Calculated properties

| formula | symmetry | system | functional | remark | isotropic HFCC of ⁸⁹Y [MHz] | anisotropic ⁸⁹Y hyperfine parameter b (A∥ = a + 2b) [MHz] |
|---|---|---|---|---|---|---|
| cubic Y₂O₃ | Ia3̄ | oxygen-site vacancy adjacent to an oxygen-site vacancy, charge -1, spin 1/2, about C2 symmetry, nucleus: Y with 5 O at 2.23 to 2.33 Å, 3.56 Å from the atom with the most spin, mean of 2 alike | r²SCAN on HSE06 geometries | hardly checked against measurements for such a metal; the orbital term is left out, and may be large; the isotropic part lacks core polarization | 3.99 | 0.62 |